| Formula | System | Theory | Remark | Segregation energy from a substitutional site in bulk MoSi2 (negative if bound) [eV] |
|---|---|---|---|---|
| W replacing Si at the (112)[1-10] STGB in C11b MoSi2 | substitutional at the most compressed Si site, one solute per 0.82 nm² | r2SCAN | not checked against measurements | -0.61 |